Computed values

| crystal | space group | case | theory | remark | result |
|---|---|---|---|---|---|
| cubic Fr₃FeF₆ | Fm3̄m, No. 225 | - | HSE12 | - | computed widest gap near the Fermi level 6.069 eV; computed gap between filled and empty levels 6.069 eV; largest spin moment on one atom 4.309 μB |
| monoclinic La₆SbBi₅ | C2/m, No. 12 | - | PBEsol | - | density of states within about 0.4 eV of the Fermi level 0.209 states/eV per atom; shear modulus (Hill average) 28.54 GPa; Young's modulus (Hill average) 72.68 GPa; Poisson's ratio (Hill average) 0.273; longitudinal speed of sound in a polycrystal 3.399 km/s; transverse speed of sound in a polycrystal 1.899 km/s |
| tetragonal FeCo₂Ga₄ | I4/mmm, No. 139 | - | PBEsol | doubtful: two programs disagree under PBEsol | density of states within about 0.4 eV of the Fermi level 0.528 states/eV per atom |
| orthorhombic Be₂Cd₅GaSe₈ | I222, No. 23 | two widely spaced dopants | BEEF-vdW | doubtful: it includes the strain energy of another functional's geometry | interaction energy of the pair (negative for attraction) -0.280 eV |
| rhombohedral Nb₉BiS₁₇ | R3m, No. 160 | - | HSE06+D3(BJ) | - | density of states within about 0.4 eV of the Fermi level 0.356 states/eV per atom |
| Pb3STeSe | C2/m | - | PBEsol | - | formation energy -0.47 eV/atom |
| trigonal SrSbAsO₆ | P312, No. 149 | neutral hydrogen interstitial (Hᵢ), 27-atom host supercell | AM05 | - | net spin moment of the cell 0.984 μB; largest spin moment on one atom 0.261 μB |
| orthorhombic Au₄InBi | Cmcm, No. 63 | - | r2SCAN+SOC | doubtful | density of states within about 0.4 eV of the Fermi level 0.384 states/eV per atom |
| orthorhombic Mg₆Zn₂S₃O₂SeTe₂ | Pmm2, No. 25 | - | LDA | doubtful: it includes the strain energy of another functional's geometry | energy of mixing from Zn8S3O2SeTe2 and Mg8S3O2SeTe2 in the Pmm2 structure 69.83 meV/atom |
| monoclinic Mg₄CuGa | C2/c, No. 15 | (001) surface, t_film = 7.2 Å | r2SCAN+SOC | - | work function 3.70 eV |
| Ca2SbAt | R-3m | neutral He interstitial, 28-atom cell, from the pure elements | TPSS | doubtful: it includes the strain energy of another functional's geometry | formation energy 0.61 eV |
| triclinic BiSb₂GaTe₆ | P1, No. 1 | ultrathin sheet, 2 layers thick | rVV10 | - | electron affinity 4.71 eV |
| C14 Laves phase TaCo₂ | - | cobalt-site manganese (Mn_{Co}) (site 1 of 2), substituted fraction x = 1/24 | PBEsol | - | density of states within about 0.4 eV of the Fermi level 1.364 states/eV per atom; spin polarisation near the Fermi level -1.46 %; net spin moment of the cell 2.917 μB; largest spin moment on one atom 0.870 μB |
| orthorhombic ordered AlP₀.₂₅As₀.₅Sb₀.₂₅ | Amm2, No. 38 | neutral phosphorus-on-aluminum antisite defect (P_{Al}) (next to 2 As and 2 P), pure-element reservoirs, 32-atom supercell | r2SCAN | - | formation energy 3.16 eV |
| SrO2 | Cmcm | Sc substituting for Sr, 1 in 16 | PBEsol | - | lattice constant a 5.162 Å; lattice constant b 7.819 Å; lattice constant c 4.835 Å; mean distance from the doped site to its 8 nearest neighbours 2.291 Å; change in volume per atom -4.458 % |
| rock-salt LuBi | Fm-3m | Si substituting for Bi, 6.25% Si | r2SCAN | - | lattice constant a 6.177 Å; mean distance from the doped site to its 6 nearest neighbours 2.904 Å; change in volume per atom -1.454 % |